First-principles data

We ran DFT (PBEsol) on TiHf2Mg2 in I4/mmm, No. 139 and found that its lowest ω_opt(Γ) (< 0 if imaginary) is 73.65 cm-1.

When Hf2La2O5Se2 in I4/mmm, No. 139 is calculated with DFT (PBEsol), the lowest ω_opt(Γ) (< 0 if imaginary) is 43.90 cm-1.

When Al2Ag2Sr in I4/mmm, No. 139 is calculated with MACE-MPA-0 (machine-learned potential), the lowest ω_opt(Γ) (< 0 if imaginary) is 75.16 cm-1.

When YScCu2Ga2 in P-3m1 is calculated with PET-MAD-S 1.6 (machine-learned potential), the lowest ω_opt(Γ) (< 0 if imaginary) is 78.62 cm-1.

When AgZr2Sc6 in P-62m, No. 189 is calculated with PET-OMat-S (machine-learned potential), the lowest ω_opt(Γ) (< 0 if imaginary) is 70.51 cm-1.

We ran DFT (PBEsol) on SnCd3Se4 in I-42m, No. 121 and found that its lowest ω_opt(Γ) (< 0 if imaginary) is 31.99 cm-1.

When AlZnAu2Mg in P3m1, No. 156 is calculated with DFT (PBEsol), the lowest ω_opt(Γ) (< 0 if imaginary) is 70.74 cm-1.

When MoHfN2 in Pnma, No. 62 is calculated with PET-OMat-S (machine-learned potential), the lowest ω_opt(Γ) (< 0 if imaginary) is 90.48 cm-1.

When ZrHfO in P3m1, No. 156 is calculated with DFT (PBEsol), the lowest ω_opt(Γ) (< 0 if imaginary) is 100.7 cm-1.

We ran PET-OMat-S (machine-learned potential) on Y6CSe5 in C2/m, No. 12 and found that its lowest ω_opt(Γ) (< 0 if imaginary) is 84.71 cm-1.

We ran SevenNet-l3i5 (machine-learned potential) on NbHf4N5 in I4/m, No. 87 and found that its lowest ω_opt(Γ) (< 0 if imaginary) is 106.9 cm-1.

We ran DFT (PBEsol) on MnNbLaGe2 in I-4m2, No. 119 and found that its lowest ω_opt(Γ) (< 0 if imaginary) is 109.4 cm-1.